{"formula": "InMoF4", "sg": "I41md, tetragonal", "xc": "PBE0", "band gap by PBE0 [eV]": 3.79}
{"formula": "Ac2BeSiO6", "sg": "Fm-3m, cubic", "xc": "PBE0", "band gap by PBE0 [eV]": 6.53}
{"formula": "FeB2O4", "sg": "P-1, triclinic", "xc": "PBE0", "band gap by PBE0 [eV]": 4.79}
{"formula": "Be3OF4", "sg": "Amm2, orthorhombic", "xc": "PBE0", "band gap by PBE0 [eV]": 11.17}
{"formula": "EuB2O3F2", "sg": "P321, trigonal", "xc": "PBE0", "band gap by PBE0 [eV]": 6.02}
{"formula": "Rb2NaLuBr6", "sg": "P21/c, monoclinic", "xc": "PBE0", "band gap by PBE0 [eV]": 6.56}
{"formula": "MgSiH2F8", "sg": "P-1, triclinic", "xc": "PBE0", "band gap by PBE0 [eV]": 11.05}
{"formula": "KLiS2O7", "sg": "P1", "xc": "PBE0", "band gap by PBE0 [eV]": 8.30}
{"formula": "RbBaPS4", "sg": "Pnma, orthorhombic", "xc": "PBE0", "band gap by PBE0 [eV]": 3.98}
{"formula": "LiMnCrF6", "sg": "P42nm, tetragonal", "xc": "PBE0", "band gap by PBE0 [eV]": 5.37}
{"formula": "NaCuTe", "sg": "P4/nmm, tetragonal", "xc": "PBE0", "band gap by PBE0 [eV]": 2.36}